DFT results

Compound	Functional	Remark	Result
film of Hf0.7Al0.3O1.13N0.48 on monolayer MoTe2	r²SCAN with hybrid band edges	a learned potential made the glass; this method failed its lab check	conduction band discontinuity (Hf0.7Al0.3O1.13N0.48 relative to MoTe2) 1.468 eV; valence band discontinuity (hole barrier) 1.733 eV
orthorhombic Mg2SiO4 (101) on top of trigonal PtS2 (0001)	r²SCAN+rVV10	-	W_sep 0.49 J m⁻²; minimum interfacial distance 2.66 Å; dipole potential step across the interface -0.34 eV
β-Ga1.75Al0.25O3/β-Ga1.25Al0.75O3 heterojunction on β-Ga1.75Al0.25O3(−201)	a dielectric-dependent hybrid + SOC	this method failed a lab check: barrier for holes	Ev(β-Ga1.75Al0.25O3) - Ev(β-Ga1.25Al0.75O3) 0.104 eV
AlP/AlP0.5As0.5 heterojunction on GaP(001)	HSE06 + SOC	-	Ec(AlAs0.5P0.5) - Ec(AlP) 0.056 eV; Ev(AlP) - Ev(AlAs0.5P0.5) -0.408 eV; calculated energy gap of AlP 2.204 eV; calculated energy gap of AlP0.5As0.5 1.852 eV
film of Cu3Au (111) on AlF3 (11−20)	r²SCAN+rVV10 with HSE06 band edges	-	n-type Schottky barrier height 1.94 eV
film of orthorhombic Sb2S3 (100) on orthorhombic P (010)	r²SCAN+rVV10 with HSE06 band edges	-	Ev(Sb2S3) - Ev(P) -1.22 eV; Ec(Sb2S3) - Ec(P) 0.17 eV
Ni(111) on Sr-ended SrSnO3(010) (orthorhombic perovskite structure)	r²SCAN+rVV10 with HSE06 band edges	-	n-type Schottky barrier height 0.50 eV
film of trigonal CaZn2P2 (0001) on trigonal TiS2 (0001)	r²SCAN+rVV10 with HSE06 band edges	-	Ev(CaZn2P2) - Ev(TiS2) 0.18 eV; Ec(CaZn2P2) - Ec(TiS2) 1.06 eV
TiAl3 on AlGaAs2(001)	r²SCAN with HSE06 band edges	this method failed its lab check	n-type Schottky barrier height 0.52 eV; p-type Schottky barrier height 1.22 eV
Mn/ZrO2 stack	r2SCAN meta-GGA	a learned potential made the glass	separated-electrode WF 4.258 eV; ideal work of separation with unrelaxed surfaces 2.996 J m⁻²
ZrBi on 6H-SiC(0001)	r2SCAN meta-GGA	-	interface energy 1.54 J m⁻²
film of trigonal Nd2O2S (01-11) on tetragonal InGaSb2 (100) [zincblende (110)]	r²SCAN+rVV10 with HSE06 band edges	4f levels left out	Ev(Nd2O2S) - Ev(InGaSb2) -2.34 eV; Ec(Nd2O2S) - Ec(InGaSb2) 1.44 eV
Ag(001) on GaN(10−10) (wurtzite structure)	r²SCAN+rVV10	this method failed its lab check	W_sep 1.40 J m⁻²; adhesion work (no more than twice the surface energy of the metal) 1.40 J m⁻²; contact angle (CA) 85 deg
LaIn0.75Al0.25O3/CaHfO3 heterojunction on CaHfO3(001)	a dielectric-dependent hybrid + SOC	this method failed a lab check: barrier for electrons	Ec(CaHfO3) - Ec(LaAl0.25In0.75O3) 0.613 eV
Fm-3m MgO(100) on I-42d SiO2(001)	r²SCAN+rVV10 with HSE06 band edges	-	Ev(MgO) - Ev(SiO2) 1.55 eV; Ec(MgO) - Ec(SiO2) 0.42 eV
CrB-type NiB (010) on top of cubic PbSe (100)	r²SCAN+rVV10	this method failed a lab check: work of separation	W_sep 0.90 J m⁻²
film of Cr (110) on IrSi (010)	r²SCAN+rVV10	-	W_sep 4.55 J m⁻²; adhesion work (no more than twice the surface energy of the metal) 4.55 J m⁻²; contact angle (CA) 63 deg; interfacial distance 2.04 Å
bcc Ta (110) on top of trigonal Ge2Sb2Te5 (0001)	r²SCAN+rVV10	this method failed a lab check: work of separation	W_sep 2.49 J m⁻²
Pm-3m VRh3(110) on P213 CoSi(110)	r²SCAN+rVV10	-	W_sep 4.48 J m⁻²; minimum interfacial distance 2.24 Å; ΔΦ (VRh3 relative to CoSi) -0.90 eV
Mg3La/ZnTe (001)	r2SCAN meta-GGA	-	interface energy -1.07 J m⁻²
R-3m Ba2NF(0001) on I41/amd ZrSiO4(100)	r²SCAN+rVV10 with HSE06 band edges	-	Ev(Ba2NF) - Ev(ZrSiO4) 4.65 eV; Ec(Ba2NF) - Ec(ZrSiO4) 0.00 eV
tetragonal Mo2B (101) on top of monoclinic Nb2O5 (100)	r²SCAN+rVV10	this method failed a lab check: work of separation	W_sep 2.29 J m⁻²
film of orthorhombic FeP2 (101) on orthorhombic Sb2Se3 (100)	r²SCAN+rVV10 with HSE06 band edges	-	Ev(FeP2) - Ev(Sb2Se3) 0.16 eV; Ec(FeP2) - Ec(Sb2Se3) 0.43 eV
film of tetragonal GeO2 (110) on orthorhombic Sr3As4 (110)	r²SCAN+rVV10 with HSE06 band edges	-	Ev(GeO2) - Ev(Sr3As4) -3.54 eV; Ec(GeO2) - Ec(Sr3As4) -0.92 eV
α2-Ti3Al (0001)/β-TeO3 (0001)	r²SCAN+rVV10 with HSE06 band edges	this method failed a lab check: a barrier's change between two metals on one substrate	n-type Schottky barrier height 0.65 eV; p-type Schottky barrier height 2.49 eV
TiSi on AlN(0001)	r2SCAN meta-GGA	-	interface energy 2.83 J m⁻²
Fd-3m TiW(111) [bcc (111)] on C2/m TaAs2(100)	r²SCAN+rVV10	-	W_sep 4.08 J m⁻²; minimum interfacial distance 2.48 Å; ΔΦ (TiW relative to TaAs2) -1.53 eV
cubic V3Sb (100) on top of cubic V3Sn (100)	r²SCAN+rVV10	-	W_sep 4.95 J m⁻²; minimum interfacial distance 2.46 Å; ΔΦ (V3Sb relative to V3Sn) -0.79 eV
Ni/O-terminated diamond (001)	r²SCAN with HSE06 band edges	this method failed its lab check	n-type Schottky barrier height 3.79 eV; p-type Schottky barrier height 1.51 eV
Ga0.25Al0.75N/GaN heterojunction on AlN(0001)	HSE06 + SOC	this method failed a lab check: barrier for holes	Ev(Al0.75Ga0.25N) - Ev(GaN) -0.771 eV
Sn(100) on LaOCl(001) (matlockite structure)	r²SCAN+rVV10 with HSE06 band edges	-	n-type Schottky barrier height 1.77 eV
L12 ScRh3 (111)/trigonal SrMg2Bi2 (0001)	r²SCAN+rVV10 with HSE06 band edges	this method failed a lab check: a barrier's change between two metals on one substrate	n-type Schottky barrier height 0.23 eV